La<sub>3</sub>MgC<sub>4</sub> in C2/m, No. 12 by r2SCAN meta-GGA => density of electronic states at ε<sub>F</sub> 0.50 per eV per atom
Cs<sub>3</sub>In<sub>2</sub>Bi<sub>3</sub> in Cmcm, No. 63 by r²SCAN+rVV10 => density of electronic states at ε<sub>F</sub> 0.035 per eV per atom
La<sub>8</sub>AgAl<sub>2</sub> in Immm, No. 71 by r2SCAN meta-GGA => density of electronic states at ε<sub>F</sub> 1.17 per eV per atom
MnAl2 in Cmcm by r2SCAN meta-GGA => density of electronic states at ε<sub>F</sub> 0.36 per eV per atom
Mn6Ga2N in P4/mmm by r2SCAN meta-GGA => density of electronic states at ε<sub>F</sub> 0.61 per eV per atom
MgZrInGa in Pmmm, No. 47 by r2SCAN meta-GGA => density of electronic states at ε<sub>F</sub> 0.30 per eV per atom
Au<sub>5</sub>ZnAl<sub>2</sub> in C2/c, No. 15 by r2SCAN meta-GGA => density of electronic states at ε<sub>F</sub> 0.30 per eV per atom
Pt<sub>9</sub>ZnSn<sub>2</sub> in P4/mmm, No. 123 by r2SCAN meta-GGA => density of electronic states at ε<sub>F</sub> 0.58 per eV per atom
SrCu<sub>2</sub>Bi<sub>2</sub> in P2<sub>1</sub>/m, No. 11 by r²SCAN+rVV10 => density of electronic states at ε<sub>F</sub> 0.30 per eV per atom
Sb<sub>3</sub>Se<sub>4</sub> in C2/m, No. 12 by r²SCAN+rVV10 => density of electronic states at ε<sub>F</sub> 0.27 per eV per atom
Ti<sub>2</sub>Mn<sub>3</sub>Fe in R-3m, No. 166 by r2SCAN meta-GGA => density of electronic states at ε<sub>F</sub> 0.46 per eV per atom
FePd8Au2 in C2/m by r2SCAN meta-GGA => density of electronic states at ε<sub>F</sub> 0.72 per eV per atom
MoNiP<sub>2</sub> in Pnma, No. 62 by r2SCAN meta-GGA => density of electronic states at ε<sub>F</sub> 0.37 per eV per atom
YNi2In3 in P6/mmm by r2SCAN meta-GGA => density of electronic states at ε<sub>F</sub> 0.51 per eV per atom
MgIn<sub>5</sub>Te<sub>8</sub> in C2, No. 5 by r²SCAN+rVV10 => density of electronic states at ε<sub>F</sub> 0.28 per eV per atom
Cu3Al in Pnma by r2SCAN meta-GGA => density of electronic states at ε<sub>F</sub> 0.30 per eV per atom
Sc<sub>3</sub>TiNi<sub>8</sub> in R3m, No. 160 by r2SCAN meta-GGA => density of electronic states at ε<sub>F</sub> 0.82 per eV per atom
GeTaTe<sub>6</sub> in C2/m, No. 12 by r²SCAN+rVV10 => density of electronic states at ε<sub>F</sub> 0.41 per eV per atom
La4SiAs2 in I-42d by r²SCAN+rVV10 => density of electronic states at ε<sub>F</sub> 1.03 per eV per atom
Y<sub>5</sub>Zn<sub>2</sub>Te<sub>2</sub> in Cmcm, No. 63 by r²SCAN+rVV10 => density of electronic states at ε<sub>F</sub> 0.67 per eV per atom
TiSi2 in Pnma by r2SCAN meta-GGA => density of electronic states at ε<sub>F</sub> 0.16 per eV per atom
ordered YIn<sub>0.75</sub>Al<sub>0.25</sub> in P4/mmm, No. 123 by r2SCAN meta-GGA => density of electronic states at ε<sub>F</sub> 0.42 per eV per atom
VWMo in I4mm, No. 107 by r2SCAN meta-GGA => density of electronic states at ε<sub>F</sub> 0.38 per eV per atom
TaNb6Pd in Pm-3 by r2SCAN meta-GGA => density of electronic states at ε<sub>F</sub> 1.50 per eV per atom